First-principles data

HSEsol run on Zr2TaIr (P42/mmc), on the lattice of Ti2TaIr finished: density of states within about 0.2 eV of the Fermi level = 0.615 states/eV per atom
r2SCAN run on orthorhombic Y2Ir2In (Immm, #71), biaxially strained by -3% in the (100) plane finished: density of states within about 0.2 eV of the Fermi level = 0.645 states/eV per atom, energy relative to the unstrained cell = 21.20 meV/atom, mean in-plane stress, positive in tension = -5.594 GPa
mBEEF run on orthorhombic ZrV2C (Cmcm, #63) finished: density of states within about 0.2 eV of the Fermi level = 0.741 states/eV per atom
PBEsol run on triclinic LaNiO4 (P-1, #2), uniaxial strain ∥ [001]: +2%, transverse dimensions constant finished: density of states within about 0.2 eV of the Fermi level = 0.521 states/eV per atom, spin polarisation near the Fermi level = -74.53 %, largest spin moment on one atom = 0.504 μB, energy relative to the unstrained cell = 2.578 meV/atom, uniaxial stress, positive in tension = 3.220 GPa
r2SCAN run on orthorhombic ordered Hf0.5Zr0.5B (Amm2, #38) finished: density of states within about 0.2 eV of the Fermi level = 0.563 states/eV per atom, mean Fermi velocity = 4.076 10⁵ m/s, Drude plasma energy (mean over directions) = 4.899 eV, resistivity times mean free path, ρλ (mean over directions) = 10.77 10⁻¹⁶ Ω m²
HSE06 run on SnSi4Ge2C (Pm), +2% biaxial strain in the (001) plane finished: density of states within about 0.2 eV of the Fermi level = 0.064 states/eV per atom, energy relative to the unstrained cell = 9.282 meV/atom, mean in-plane stress, positive in tension = 3.733 GPa
PBEsol run on rhombohedral Ca2Ag3Au (R-3m, #166) finished: density of states within about 0.2 eV of the Fermi level = 0.621 states/eV per atom, shear modulus (Hill average) = 20.99 GPa, Young's modulus (Hill average) = 57.42 GPa, elastic constant C11 = 105.5 GPa, elastic constant C12 = 59.84 GPa, elastic constant C13 = 52.95 GPa
N12 run on orthorhombic Hf2MoN (Immm, #71) finished: density of states within about 0.2 eV of the Fermi level = 0.659 states/eV per atom, mean Fermi velocity = 3.004 10⁵ m/s
HSE06 run on tetragonal Hf3Zn2In (P4/mmm, #123) finished: density of states within about 0.2 eV of the Fermi level = 0.582 states/eV per atom
r2SCAN run on MoCo5 (Cmmm), on the lattice of MoPd5 finished: density of states within about 0.2 eV of the Fermi level = 0.985 states/eV per atom, spin polarisation near the Fermi level = -22.01 %, largest spin moment on one atom = 2.116 μB
optB86b-vdW run on tetragonal Ni5GeAs (P4/mmm, #123) finished: density of states within about 0.2 eV of the Fermi level = 0.603 states/eV per atom
r2SCAN run on monoclinic ordered SrMgPtSi1.5Ge0.5 (C2, #5) (remark: doubtful) finished: density of states within about 0.2 eV of the Fermi level = 0.355 states/eV per atom